First-principles data

According to r2SCAN+rVV10, the trigonal LiPt2Te3 (0001) surface in P-3m1 has a surface energy of 0.19 J/m2.
According to r²SCAN, the tetragonal SrLa4Pt4 (100) surface in I4/m has a surface energy of 0.72 J/m2.
According to r2SCAN+U, the tetragonal Ni18MnO20 (001) surface in I4/mmm has a surface energy of 1.10 J/m2.
According to r2SCAN+rVV10, the (10-10) surface of K6BeO4 in P63mc (remark: perhaps lowered by a distortion) has a surface energy of 0.39 J/m2.
At the r2SCAN+rVV10 level, the hexagonal Nb3SbTe3 (12-30) surface in P63/m shows a surface energy of 1.00 J/m2.
At the r²SCAN level, the NiAs-type ScTe (10-12) surface shows a surface energy of 0.72 J/m2.
According to r2SCAN+rVV10, the orthorhombic CsDyZnSe3 (110) surface in Cmcm has a surface energy of 0.55 J/m2.
According to r²SCAN, the cubic TiNb3N4 (310) surface in Pm-3m (remark: perhaps lowered by a distortion) has a surface energy of 1.66 J/m2.
At the r2SCAN+rVV10 level, the (211) surface of Pd in Fm-3m shows a surface energy of 2.12 J/m2. Experimentally, Pd (fcc, Fm-3m) has a mean surface energy of 2.1 J/m².
At the r²SCAN level, the cubic KSrTbWO6 (210) surface in F-43m shows a surface energy of 1.25 J/m2.
According to r²SCAN, the trigonal VFe3Al2 (0001) surface in P-3m1 (another cut) has a surface energy of 2.33 J/m2.
According to r²SCAN, the hexagonal V3C (10-10) surface in P6322 has a surface energy of 2.98 J/m2.
According to r²SCAN, the tetragonal Sr4As2S (100) surface in I-42d has a surface energy of 0.61 J/m2.
At the r²SCAN level, the (10-10) surface of Ru2IrO6 in P321 shows a surface energy of 1.56 J/m2.
At the r²SCAN level, the orthorhombic NaHf4N5 (105) surface in Immm shows a surface energy of 1.48 J/m2.
According to r2SCAN+rVV10, the tetragonal LaAgSb2 (103) surface in P4/nmm has a surface energy of 0.96 J/m2.